{"compound": "gas-phase dissociative ionization e⁻ + ZnPh2 → ZnPh + Ph⁺ + 2 e⁻", "method": "PBE0-D3(BJ)//ωB97X-D3(BJ)", "remark": "not checked against measurements", "thermochemical reaction threshold ΔE(0 K) [eV]": 11.66}
{"compound": "the gas-phase ion-pair formation e⁻ + SnHI → SnH⁺ + I⁻ + e⁻", "method": "PBE0-D3(BJ)//ωB97X-D3(BJ)", "remark": "not checked against measurements", "thermochemical reaction threshold ΔE(0 K) [eV]": 7.13}